First-principles data

At the DFT (r2SCAN) level, the neutral Va_In defect (site 2 of 3) in In₃Ga₃As₄Sb₂ in Pmm2 (supercell of 24 atoms) shows a theoretical highest occupied to lowest unoccupied eigenvalue gap of 0.000 eV.